| Compound | Space group | Method | Remark | Result | lab value |
|---|---|---|---|---|---|
| monoclinic intermetallic Ca₂Rh₂ZnSn₃ | Cm, #8 | r2SCAN | metallic, and in good metals electrons carry most of the heat | bulk/shear modulus ratio 2.06; speed of longitudinal sound waves 4.11 km s⁻¹; v_t 2.23 km s⁻¹; Debye sound velocity v_D 2.49 km s⁻¹; Debye temperature 267 K; theoretical minimum κ_L 0.62 W m⁻¹ K⁻¹ | - |
| monoclinic intermetallic MnPt₅ | C2/m, #12 | r2SCAN | - | electron occupation of the 3d subshell per manganese atom 5.4; Mn 3d-band center vs. E_F (occupied states) -2.95 eV; electron occupation of the 5d subshell per platinum atom 9.0; Pt 5d-band center vs. E_F (occupied states) -3.39 eV | - |
| monoclinic strontium magnesium rhenium oxide (Sr₂MgReO₆) | C2/m, #12 | HSE06 | - | largest sphere-integrated Re moment magnitude 0.45 μB | - |
| monoclinic magnesium hydrogen selenite | P2₁/c, #14 | r2SCAN | - | closest H–O contact distance 1.01 Å; closest Se–O contact distance 1.66 Å; closest Mg–O contact distance 2.05 Å | - |
| Sm2O3 | Ia-3 | r2SCAN | 4f levels left out | calculated smallest direct gap 4.32 eV | band gap = 5.0 eV (cubic) |
| hexagonal niobium sulfide (Nb₃S₄) | P6₃/m, #176 | r2SCAN | - | L* 71; a* value -4; b* (CIELAB color) 0.00; metric chroma C*_ab 4 | - |
| Ti6MnGa2 | P-62m | r2SCAN | - | net spin moment 0.0 Bohr magnetons per atom | - |
| CaCO3 | P321 | r2SCAN | - | Bader partial charge averaged over Ca sites 1.67 e; Bader partial charge averaged over C sites 2.37 e; Bader partial charge averaged over O sites -1.35 e | - |